ZrTl2Br6 [R-3] by r2SCAN+rVV10 -> electron mass (in the ab plane) 2.1 m_e, electron mass (along c) 1.7 m_e